DFT (r2SCAN) predicts that Ag₃PTe₄ (100) in No. 31 (13.0 Å slab) has a conduction band minimum below the vacuum level of 3.96 eV.
DFT (r2SCAN) gives Hg₂CdS₃ (100) in No. 119 (8.3 Å slab) a conduction band minimum below the vacuum level of 4.70 eV.